Compound  Symmetry  Case  measured  Functional  Remark  Result
corundum Al2O3  -  interstitial copper diffusion, charge state +1  -  RPA+ on r2SCAN's orbitals  this method missed its lab check  migration barrier (within the (0 0 1) plane) 1.99 eV
beta-Ca  -  interstitial calcium diffusion, path: the easiest  -  r2SCAN on a learned potential's paths  -  migration barrier 0.00 eV
diamond-cubic C  -  interstitial indium diffusion, charge state +1  -  RPA+ on HSE06's orbitals  In r2SCAN a form with the displaced host atom further from the guest, or the host further rearranged, lies up to 0.6 eV below the lowest compact form; At the highest saddle the closed shell isn't the lowest electronic state; If the spin changes on the way, to 2 unpaired electrons, the barrier in r2SCAN could be as low as 4.68 eV; If the spin changes on the way, to 2 unpaired electrons, the barrier in HSE06 could be as low as 4.81 eV; r2SCAN's value in the smaller cell, where this and the later corrections are taken, differs from the larger cell's by 0.28 eV; HSE06's own value at that k-point differs by 0.52 eV from that with the cell's usual sampling, so the defect's levels disperse or its state differs  migration barrier (in all three dimensions) 4.88 eV
tetragonal SrTiO3  -  interstitial boron diffusion, charge state +3  -  r2SCAN  -  migration barrier (in all three dimensions) 1.87 eV
InP  -  interstitial platinum diffusion, charge state +1, unpaired electrons: 1  -  r2SCAN  -  migration barrier (in all three dimensions) 0.98 eV
α-quartz GeO2  -  interstitial palladium diffusion, charge state 0  -  r2SCAN  this method missed its lab check  migration barrier (along [0 0 1]) 0.44 eV
monoclinic HfO2  -  interstitial molybdenum diffusion, charge state +2, unpaired electrons: 2  -  r2SCAN  this method missed its lab check  migration barrier (along [1 0 1]) 2.84 eV
Au  Fm-3m  Pt migration by the vacancy mechanism, fcc, on Au's site, paired with a vacancy of Au  Au (Fm-3m): activation energy of diffusion = 2.09 eV (for Pt, at 0.73-0.95 of melting point)  r2SCAN  -  migration barrier (in all three dimensions) 1.06 eV; top of the highest hop in which the guest moves 1.06 eV; activation energy of diffusion 1.52 eV; vacancy formation energy 0.46 eV; solute-vacancy binding energy (positive if they attract) 0.01 eV
SiC  -  Sb migration by the interstitial mechanism, 4H, charge +3  -  CCSD(T) embedded in RPA+  this method missed its lab check  migration barrier (within the (0 0 1) plane) 3.79 eV
bixbyite In2O3  -  diffusion of the Mg_{In}-V_{In} complex, charge state -4  -  HSE06  The guest and the vacancy have formal charges of one sign, so they may repel, and be kept together only by the definition  migration barrier (in all three dimensions) 1.93 eV; top of the highest hop in which the guest moves 1.57 eV
calciotantite (CaTa4O11)  -  vacancy-mediated oxygen self-diffusion, ion charge: -2, path: the easiest  -  HSE06 on a learned potential's paths  -  migration barrier 0.08 eV
zinc-blende ZnS  -  interstitial germanium diffusion, charge state 0  -  RPA+ on r2SCAN's orbitals  this method missed its lab check  migration barrier (in all three dimensions) 0.69 eV